Calculated properties

TASK gives Cl-decorated O vacancy near the interface of amorphous HfO2 on amorphous In2O3 (depth in a-HfO2 = 2.0 Å, relative to interface 1) (remark: one site in one model; a metastable level in HSE06; includes a wider rearrangement of the stack; the same calculation in HSE06 missed its lab check) a transition level above valence band of amorphous In2O3 (+3/+2) of 1.00 eV.